{"compound": "magnesium indium telluride (MgIn2Te4)", "space_group": "I-4, tetragonal", "method": "r2SCAN+rVV10", "magnetic moment [μB per atom]": 0.00}
{"compound": "Zn10Ni3O16", "space_group": "C2/m", "method": "r²SCAN", "magnetic moment [μB per atom]": 0.00}
{"compound": "MgV3O6", "space_group": "P1, triclinic", "method": "r2SCAN+U", "magnetic moment [μB per atom]": 0.50}
{"compound": "WC-type zirconium monotelluride", "method": "r²SCAN", "magnetic moment [μB per atom]": 0.00}
{"compound": "Ni2CrWO8", "space_group": "Pmmn, orthorhombic", "method": "r²SCAN", "magnetic moment [μB per atom]": 0.00}
{"compound": "Na8CaPdSc4O12", "space_group": "P-1, triclinic", "method": "r2SCAN+rVV10", "magnetic moment [μB per atom]": 0.00}
{"compound": "beta-As2Te3", "space_group": "R-3m", "method": "rev-vdW-DF2", "magnetic moment [μB per atom]": 0.00}
{"compound": "ScZrS2", "space_group": "P63/mmc, hexagonal", "method": "PBEsol", "magnetic moment [μB per atom]": 0.00}
{"compound": "zinc silicate (Zn2SiO4)", "space_group": "Pc, monoclinic", "method": "r²SCAN", "magnetic moment [μB per atom]": 0.00}
{"compound": "CdGa18P18S", "space_group": "R3", "method": "r2SCANh", "magnetic moment [μB per atom]": 0.00}
{"compound": "vanadium dioxyfluoride (VO2F)", "space_group": "P21/c, monoclinic", "method": "r²SCAN", "magnetic moment [μB per atom]": 0.00}
{"compound": "LiAu2", "space_group": "R-3m, rhombohedral", "method": "r²SCAN", "magnetic moment [μB per atom]": 0.00}
{"compound": "Si16BC14N", "space_group": "P-42m, tetragonal", "method": "r²SCAN", "magnetic moment [μB per atom]": 0.00}
{"compound": "OsIr3Al4", "space_group": "R-3m", "method": "r²SCAN", "magnetic moment [μB per atom]": 0.00}
{"compound": "CsAmO4", "space_group": "P21/c, monoclinic", "method": "r²SCAN", "remark": "the magnetic order is undecided", "magnetic moment [μB per atom]": 0.33}
{"compound": "CaTi4N5", "space_group": "R-3m, rhombohedral", "method": "r²SCAN", "magnetic moment [μB per atom]": 0.00}
{"compound": "Au5Sb2", "space_group": "R-3m, rhombohedral", "method": "rev-vdW-DF2", "magnetic moment [μB per atom]": 0.00}
{"compound": "Nb6PtPb", "space_group": "F4132, cubic", "method": "r²SCAN", "magnetic moment [μB per atom]": 0.00}
{"compound": "montroydite (mercuric oxide)", "space_group": "Pnma, orthorhombic", "method": "r²SCAN", "magnetic moment [μB per atom]": 0.00}
{"compound": "Sr6SnO8", "space_group": "Fm-3m, cubic", "method": "HSE06", "magnetic moment [μB per atom]": 0.00}
{"compound": "alpha-nickel(II) sulfide", "method": "r²SCAN", "magnetic moment [μB per atom]": 0.00}
{"compound": "L12 Fe3Al", "space_group": "Pm-3m", "method": "r²SCAN", "magnetic moment [μB per atom]": 1.80, "measured": "Fe3Al (Fm-3m): saturation moment per atom = 1.3 μB"}
{"compound": "TiVB2", "space_group": "Pmma, orthorhombic", "method": "PBEsol", "magnetic moment [μB per atom]": 0.00}
{"compound": "Rb2BrCl5", "space_group": "Pmc21, orthorhombic", "method": "r2SCAN+rVV10", "magnetic moment [μB per atom]": 0.00}